DFT results

r2SCAN+rVV10 gives BeNd₂Sb₄ (space group P4̄m2, No. 115) a volume of 26 Å³/atom.
DFT-r2SCAN gives the GaRh₃La₂(213̄1) surface (space group R3̄m, No. 166) (remark: perhaps lowered by a distortion) a surface energy of 1.3 J/m2.
DFT-r2SCAN gives interstitial Ni in MgTa2N4 (space group Cmcm) a binding energy of one added Ni atom of -1.31 eV, a volume that one added Ni atom takes up of 11.8 Å³ and a change of the cell's net moment with one Ni atom added of 0.00 μB.
DFT-r2SCAN predicts that Sr₁₀O₂₅P₆ (space group P3, No. 143) has a calculated band gap of 3.2 eV.